compound, space group, system, method, remark, result
SC16 gallium arsenide, -, "Ge dopant on an As site (Ge_As), 1 in every 16 substituted", HSE06, -, calculated energy gap between occupied and unoccupied states 0.000 eV
LaSc2Ga4, Immm, -, PBEsol, -, formation energy per atom -0.64 eV atom⁻¹
Hf3Co2NiSi3, P3m1, "(11-20) surface, 3.9 Å film", PBEsol, -, work function Φ 3.55 eV
Mg5Pd4In4, P-1, "neutral Mg-on-In antisite, 26-atom cell", r²SCAN+SOC, doubtful, mean density of states in a window of roughly ±0.4 eV centred on E_F 0.255 states/eV per atom
monoclinic In₆GaP₄As₃, Cm, "neutral antisite As on the In sublattice (As_In) (site 5 of 6), cell size N_atoms = 42", PBEsol, doubtful, net magnetic moment of the simulation cell (spin only) 0.106 μ_B; maximum local spin moment 0.019 μ_B
trigonal TiNb₂Ru₃ (11-20) surface, P-3m1, thickness t = 8.8 Å, HSE12, doubtful, mean density of states in a window of roughly ±0.2 eV centred on E_F 0.369 states/eV per atom
rhombohedral Cd₄ZnS₄Se, R3m, -, PBEsol, -, calculated minimum direct band gap 1.014 eV
trigonal Sc₃Ir₃Ge₂Si, P31m, "Pd dopant on an Ir site (Pd_Ir), 1 in every 9 substituted", r²SCAN+SOC, -, mean density of states in a window of roughly ±0.4 eV centred on E_F 0.348 states/eV per atom
monoclinic ordered Sn₀.₃₇₅Ge₀.₃₇₅Si₀.₂₅, Pm, "Sb dopant on a Sn site (Sb_Sn) (next to 1 Ge, 1 Si and 2 Sn), 1 in every 12 substituted", r²SCAN+SOC, doubtful: it includes the strain energy of another functional's geometry, substitution energy 0.22 eV
MgCdZn4O6, -, "(100) film, about 13 Å thick ({001} on the underlying tetragonal axes)", r²SCAN, -, ionization energy 5.60 eV
monoclinic Fr₂Na₃I₅ (010) surface, C2/m, thickness t = 4.9 Å, PBEsol, -, avg. NN distance r_NN 3.201 angstrom; height difference between the highest and lowest nuclei in the film 3.857 angstrom; minimum distance between any two atoms 3.024 angstrom
hexagonal Zr₃IrNi₂Zn₃, P-62m, -, HSE06, -, calculated bandgap 0.00 eV
Ta2VO6, P-31m, -, HSE06, -, calculated bandgap 1.93 eV
triclinic Mg₅HfAu₆, P-1, "neutral antisite Hf on the Mg sublattice (Hf_Mg) (site 1 of 3), cell size N_atoms = 24", LDA+SOC, -, mean density of states in a window of roughly ±0.4 eV centred on E_F 0.426 states/eV per atom
Nb6WPt, I4/mmm, "(100) surface, 11.4 Å film", LDA, -, mean density of states in a window of roughly ±0.2 eV centred on E_F 1.012 states/eV per atom
orthorhombic MgLa₂Cu₄Si₃, C222, "Al dopant on a Si site (Al_Si) (5-fold site), 1 in every 9 substituted", PBEsol, -, mean density of states in a window of roughly ±0.4 eV centred on E_F 0.484 states/eV per atom
orthorhombic GeSi₆C, Amm2, -, mBEEF, -, mean density of states in a window of roughly ±0.4 eV centred on E_F 0.073 states/eV per atom
monoclinic ordered Sn₀.₀₆₂₅Ge₀.₃₇₅Si₀.₅₆₂₅, Pm, "neutral Li interstitial (Liᵢ), 32-atom host supercell, chemical potentials taken from the elemental phases", r²SCAN+SOC, doubtful: it includes the strain energy of another functional's geometry, ΔE_f 0.22 eV
monoclinic ScSb₃S₆, P2₁/m, "In dopant on a Sc site (In_Sc), 1 in every 4 substituted", vdW-DF, doubtful: it includes the strain energy of another functional's geometry, substitution energy 4.20 eV
Au3Ag5, I-4m2, "(100) surface, 6.1 Å film", PBEsol, -, mean density of states in a window of roughly ±0.2 eV centred on E_F 0.338 states/eV per atom
orthorhombic magnesium orthogermanate (Mg₂GeO₄), Fddd, "(001) facet, thickness t = 8.1 Å", r²SCAN+D3(BJ)-ATM, -, ionization energy 6.97 eV
rhombohedral AgSn₂Sb (11-20) surface, R-3m, thickness t = 6.3 Å, PBEsol, doubtful, mean density of states in a window of roughly ±0.2 eV centred on E_F 0.553 states/eV per atom
hexagonal Zr₃CoAl₃Sn₂ (10-10) surface, P-62m, thickness t = 12.1 Å, HSEsol, -, calculated bandgap 0.00 eV
monoclinic Ca₂FeReO₆ (010) surface, P2₁/c, thickness t = 5.5 Å, r²SCAN, doubtful: it includes the strain energy of another functional's geometry, γ_surf 1.19 J m⁻²
monoclinic SrAu₃Si₂ (100) surface, C2/m, thickness t = 7.3 Å, PBEsol, -, γ_surf 0.84 J m⁻²
orthorhombic Pb₃SnS₄, Pmn2₁, "Se dopant on a S site (Se_S) (site 2 of 3), 1 in every 16 substituted", LDA, doubtful: it includes the strain energy of another functional's geometry, substitution energy 0.23 eV
hexagonal Zr₅CdPb₃, P6₃/mcm, -, BEEF-vdW, -, formation energy per atom -0.19 eV atom⁻¹
orthorhombic Ta₂NbAsP₂ (010) surface, Amm2, thickness t = 10.0 Å, r²SCAN+D3(BJ)-ATM, -, mean density of states in a window of roughly ±0.2 eV centred on E_F 0.274 states/eV per atom
tetragonal Ta₅Mo₄Pt (110) surface, P4/mmm, thickness t = 6.8 Å, r²SCAN+SOC, doubtful, mean density of states in a window of roughly ±0.2 eV centred on E_F 0.837 states/eV per atom
Hf2RuAu6, C2/m, -, PET-OMat-S (machine-learned potential), -, formation energy per atom -0.41 eV atom⁻¹
YTi2Co2, I4/mmm, -, HSE06, -, mean density of states in a window of roughly ±0.2 eV centred on E_F 0.579 states/eV per atom
Cu₂Sb₂S₅, -, "Cd dopant on a Sb site (Cd_Sb) in a sheet, 1 in every 8 substituted", r²SCAN, doubtful, work function Φ 6.00 eV